Computed values

* baddeleyite (ZrO2), Sr–Ta complex (Sr_Zr–Ta_Zr), spin-1/2 center with charge -2 and roughly C1 symmetry: HSE06 net spin magnetization summed over all O sites 0.24 electrons, net spin magnetization summed over all Sr sites 0.00 electrons, net spin magnetization summed over all Ta sites 0.64 electrons, net spin magnetization summed over all Zr sites 0.12 electrons